DFT results

short-circuited SrRuO₃/PbTiO₃/SrRuO₃ (001) capacitor with a tetragonal P4mm film and SrO-terminated electrodes, 17 cation planes thick, ending in TiO2, cubic perovskite SrRuO3 strained to fit the film, abrupt single-domain model, with Al in place of all the outermost cations at its top interface, polarized toward the top interface by PBEsol on r2SCAN+rVV10 geometries (remark: not checked against measurements; carriers spilled into the film in r2SCAN+rVV10, so barriers and fields reflect a pinned band edge, not the interface) => normal component of the electric field within the film (negative if directed against the polarisation) -2.9 MV/cm
a shorted capacitor of polar (Pca21) Hf0.5Zr0.5O2 (111) between Ru(0001) electrodes, 6 cation planes thick, ordered alloy, hcp Ru strained to fit the film, abrupt single-domain model, polarization counted from cubic fluorite, with 1/2 N added for each outermost cation at its top interface, polarized toward the top interface by TASK on r2SCAN+rVV10 geometries (remark: not checked against measurements) => normal component of the electric field within the film (negative if directed against the polarisation) 2.2 MV/cm